First-principles data

| crystal | space group | system | method | remark | result | experiment |
|---|---|---|---|---|---|---|
| Sc2Se | P63/mmc | (10-11) surface, 8.9 Å film | PBEsol | - | work function 3.43 eV | - |
| thortveitite-type indium germanate | No. 12 | Se dopant on an In site, sublattice concentration 1/6 | HSE06 | doubtful: a missing or small moment may come from starting with too little spin, or none | theoretical widest gap near the Fermi level 3.429 eV; theoretical gap between filled and empty levels 0.000 eV | undoped In2Ge2O7 (C2/m): band gap = 4.43 eV |
| (110) cubic ScZrZn2 surface | No. 225 | 4.7 Å thick film | OFR2 | doubtful | density of states within about 0.2 eV of the Fermi level 1.401 states/eV per atom | - |
| NbAu2 | Cmcm | (001) surface, 4.8 Å film | PBEsol | - | work function 4.79 eV | - |
| L10 TaIr | - | neutral Ta on the Ir site, in the tantalum-rich limit, using a cell of 32 atoms | HSE06 | doubtful: it includes the strain energy of another functional's geometry | formation energy 0.18 eV | - |
| kesterite-type copper zinc germanium sulfide | - | Re dopant on a Cu site (site 1 of 2), sublattice concentration 1/10 | r²SCAN+D3(BJ) | doubtful: it includes the strain energy of another functional's geometry | substitution energy 3.86 eV | - |
| CsCl-type LaTl | No. 221 | neutral missing La atom, 32 atoms per supercell | r²SCAN | - | mean outward shift of the defect site's first shell of neighbours -0.014 Å; largest shift of a host atom 0.184 Å | - |
| tetragonal Co6Pd | No. 139 | - | PBEsol | - | bulk modulus 233 GPa | - |
| GeSiC | I-4m2 | As substituting for Si, 1 in 10 | PET-MAD-S 1.6 (machine-learned potential) | - | substitution energy 1.59 eV | - |
| Ge2BiGaTe5 | R3m | neutral Bi vacancy, 36-atom cell | r²SCAN | doubtful | density of states within about 0.4 eV of the Fermi level 0.414 states/eV per atom | - |
| monoclinic KLaTi2O6 | No. 12 | neutral missing O atom (2-fold site), 30-atom cell, μ_i = μ_i(pure element) | r²SCAN+rVV10 | - | formation energy 6.12 eV | - |
| (11-20) hexagonal ruthenium trioxide surface | No. 182 | 9.4 Å thick film | PBEsol | - | work function 6.62 eV | - |